Calculated properties

| crystal | symmetry | system | theory | calculated band gap [eV] |
|---|---|---|---|---|
| Mg7S6Se | Imm2 | - | HSE06 | 3.99 |
| CaAl2ZrO6 | P4/mmm | on the lattice of PbAl2ZrO6 | HSE06@PBE | 3.64 |